Within r²SCAN, Ge$_\text{As}$ in Sr$_{5}$As$_{3}$ [P6$_{3}$/mcm, no. 193] (on 1 of 12 sublattice sites) is found to have a lattice constant a of 9.045 Å, a lattice constant c of 7.272 Å, a mean distance from the doped site to its 7 nearest neighbours of 3.251 Å and a change in volume per atom of 0.485 %.
A neutral Te-on-Se antisite (site 1 of 4) in Cd6SSe4Te [Cm] (36-atom cell) was studied in CAM-B3LYP, where its computed widest gap near the Fermi level equals 3.932 eV and its computed gap between filled and empty levels equals 3.932 eV.
Within GGA-PBEsol, Nb$_\text{Ti}$ in Mo$_{2}$VTiO$_{6}$ [R3, no. 146] (on 1 of 4 sublattice sites) (remark: doubtful: the cell isn't fully relaxed) is found to have a substitution energy of 1.0 eV.
Within HISS, a thin (100)-oriented layer of Al$_{4}$CuRu (approx. thickness 12 Å, Ni instead of the outermost Al) is found to have a computed band gap of 0.0 eV.
Mn substituting for Fe (next to 4 Fe and 4 Si) in Fe3Si [Fm-3m] (16.7% Mn) was studied in GGA-PBEsol, where its density of states within about 0.4 eV of the Fermi level equals 0.927 states/eV per atom, its spin polarisation near the Fermi level equals 33.63 %, its net spin moment of the cell equals 7.024 μB and its largest spin moment on one atom equals 2.360 μB.
Within r2SCAN+rVV10, V$_\text{Ni}^{0}$ (site 3 of 4) in Ni$_{9}$PdHf$_{2}$ [P4/mmm, no. 123] (calculated in a cell of 48 atoms) is found to have a density of states within about 0.4 eV of the Fermi level of 0.777 states/eV per atom, a spin polarisation near the Fermi level of -47.18 %, a net spin moment of the cell of 8.917 μB and a largest spin moment on one atom of 0.785 μB.
Within vdW-DF2, a 2D form of YHSe$_{2}$ [P2$_{1}$/m, no. 11] (1-layer slab) is found to have an electron affinity of 4.2 eV.
Within PET-OMat-S (machine-learned potential), a (110) slab of ZnInScSe$_{3}$ [Cmcm, no. 63] (11.2-Å-thick slab) is found to have a surface energy of 0.3 J/m2.
Within r²SCAN, Ni$_\text{Cr}$ in SnRh$_{2}$Cr [P4/mmm, no. 123] (on 1 of 8 sublattice sites) (remark: doubtful) is found to have a density of states within about 0.4 eV of the Fermi level of 0.580 states/eV per atom, a spin polarisation near the Fermi level of 55.15 %, a net spin moment of the cell of 24.03 μB and a largest spin moment on one atom of 3.503 μB.
Within LDA, a (110) slab of ZnAu$_{2}$Ni [P4mm, no. 99] (8.1-Å-thick slab) is found to have a density of states within about 0.2 eV of the Fermi level of 0.485 states/eV per atom.
V$_\text{Si}^{0}$ in CuTiGeSi [P4/nmm, no. 129] (calculated in a cell of 32 atoms) was studied in GGA-PBEsol, where its density of states within about 0.4 eV of the Fermi level equals 0.486 states/eV per atom.
A (11$\bar{2}$0) slab of Ni$_{2}$CoFe [P$\bar{3}$m1, no. 164] (4.9-Å-thick slab) was studied in optB88-vdW, where its density of states within about 0.2 eV of the Fermi level equals 1.356 states/eV per atom, its spin polarisation near the Fermi level equals -72.05 % and its largest spin moment on one atom equals 3.083 μB.
Within GGA-PBEsol, Al$_\text{In}$ in InSc$_{3}$Y$_{2}$N$_{6}$ [P4mm, no. 99] (on 1 of 4 sublattice sites) is found to have a substitution energy of -2.1 eV.
A neutral Ge vacancy (site 1 of 2) in La5Ge2Te [Fmmm] (32-atom cell, from the pure elements) was studied in GGA-PBEsol, where its defect formation energy equals 2.5 eV.
Within PET-OMat-S (machine-learned potential), V$_\text{Y}^{0}$ in YMg$_{3}$ [Pm$\bar{3}$m, no. 221] (32-atom supercell, Y-rich conditions) is found to have a defect formation energy of 1.7 eV.
Au substituting for Mo in MoP [P3m1] (1 in 18) was studied in rev-vdW-DF2, where its density of states within about 0.4 eV of the Fermi level equals 0.396 states/eV per atom.
Within HSE, Bi substituting for Se in MgZnSeTe [R3m] (1 in 16) (remark: doubtful: it includes the strain energy of another functional's geometry) is found to have a substitution energy of 3.6 eV.
Vac$_\text{N}^{0}$ (5-fold site) in VBa$_{2}$N$_{3}$ [Cmcm, no. 63] (calculated in a cell of 36 atoms) was studied in HSE, where its computed widest gap near the Fermi level equals 0.483 eV, its computed gap between filled and empty levels equals 0.355 eV, its net spin moment of the cell equals 1 μB and its largest spin moment on one atom equals 0.274 μB.
In$_{2}$EuO$_{4}$ [C2/m, no. 12] was studied in GGA-PBEsol, where its density equals 6.898 g/cm³, its mean distance to the nearest neighbour equals 2.143 Å and its mean distance from Eu to its 6 nearest neighbours equals 2.409 Å.
Within GGA-PBEsol, a (11$\bar{2}$0) slab of NbHfCS [P$\bar{6}$m2, no. 187] (5.0-Å-thick slab) is found to have a mean distance to the nearest neighbour of 2.259 Å, a distance between the film's outermost nuclei of 3.815 Å and a shortest distance between two atoms of 2.139 Å.
Sb$_{4}$AsPTeS$_{3}$ [Cm, no. 8] was studied in HSE06+D3, where its computed band gap equals 0.6 eV.
V$_\text{P}^{0}$ (site 1 of 3) in Al$_{2}$Ga$_{4}$N$_{3}$P$_{3}$ [R3, no. 146] (calculated in a cell of 24 atoms) was studied in r²SCAN, where its mean outward shift of the defect site's first shell of neighbours equals -0.275 Å and its largest shift of a host atom equals 0.310 Å.
Within MS-PBEl, CuRuO$_{4}$ [P2$_{1}$/c, no. 14] (remark: doubtful: it includes the strain energy of another functional's geometry) is found to have an energy of formation of -0.6 eV/atom.
Vanadium incorporated on the Ti sublattice in GaTi$_{2}$C MAX phase (on 1 of 16 sublattice sites) was studied in GGA-PBEsol, where its substitution energy equals 0.4 eV.
Within GGA-PBEsol, Ir$_\text{Nb}$ in ferroelectric NbLiO$_{3}$ [R3c, no. 161] (on 1 of 8 sublattice sites) is found to have a net spin moment of the cell of 2 μB and a largest spin moment on one atom of 0.865 μB.
Within GGA-PBEsol, the (11-20) surface of HfZrCu6 [R-3] (7.4 Å film) is found to have a surface energy of 1.9 J/m2.
Within HSE, a (100) slab of TiSiO$_{4}$ [P$\bar{4}$2$_{1}$m, no. 113] (8.7-Å-thick slab) is found to have a mean distance to the nearest neighbour of 1.756 Å, a distance between the film's outermost nuclei of 8.400 Å and a shortest distance between two atoms of 1.696 Å.
A (010) slab of CoY$_{6}$Br$_{10}$ [P$\bar{1}$, no. 2] (8.0-Å-thick slab) was studied in r²SCAN, where its electron affinity equals 3.6 eV.
Within GGA-PBEsol, Fe$_\text{Rh}$ in Ni$_{4}$RhNb [F$\bar{4}$3m, no. 216] (on 1 of 4 sublattice sites) is found to have a substitution energy of 0.7 eV.
A (010) slab of GeSiCSn [Pmm2, no. 25] (5.6-Å-thick slab) was studied in r²SCAN, where its density of states within about 0.2 eV of the Fermi level equals 0.440 states/eV per atom.
The (101) surface of Ti5CuAl4 [P4/mmm] (5.5 Å film) was studied in HSE (remark: doubtful: it includes the strain energy of another functional's geometry), where its surface energy equals 2.3 J/m2.
Within HSE, N$_\text{O}$ (4-fold site) in Bi$_{2}$AgPtO$_{6}$ [R3, no. 146] (on 1 of 18 sublattice sites) (remark: doubtful: it includes the strain energy of another functional's geometry) is found to have a substitution energy of 3.1 eV.